Simulation summary

r2SCAN meta-GGA gives the (10-1) surface of Bi5Ru2O12 (space group C2/m) a VBM depth below vacuum of 4.38 eV.